Calculated properties

bare W(110) versus methylated amorphous SiO2 (a model of SiOCH), with 2.8 Si-CH3 and 1.4 OH per nm², initial uptake of bis(ethylcyclopentadienyl)ruthenium after the inhibitor 3-hexyne (100 Pa; a layer with a one-molecule gap in each cell wherever it stays), precursor at 10 Pa; transition-state theory on r²SCAN+rVV10 (no better than guessing on published processes) (remark: this method missed its lab check on sticking probabilities; first steps on ideal surfaces, not a film's selectivity; one patch of a glass that a learned potential made; the limits are for a further step that takes 1 s or no time; the slab may have a lower form; this approach missed its lab check on selectivity; uptake on SiOCH may be too high; uptake on W(110) may be too low); lower bound on the orders of magnitude by which uptake is faster on W(110) than on SiOCH at 150 °C 14.0; upper bound on log10 of the uptake-rate ratio, W(110) to SiOCH, at 150 °C 17.9